Calculated properties

1. (10-10)-oriented Zr2PdAl3 surface (space group P63/mmc), t_film = 9.2 Å: PBEsol calculated band gap 0.00 eV